First-principles data

| Crystal | System | Method | Remark | Site-averaged initial-state O 1s CLBE shift relative to the same sites without the defect [eV] |
|---|---|---|---|---|
| a-InGaZnO4 (low density, 5.24 g/cc) | 12 O atoms (those within 4 Å of the defect) at an O vacancy (charge 0; the missing O was bonded to 2 In and 2 Zn; nearest metals In at 1.7 Å, Zn at 1.9 Å, In at 2.1 Å, Zn at 2.1 Å and Ga at 3.4 Å) | DFT-r2SCAN | not checked against measurements; a learned potential made the glass | 0.00 |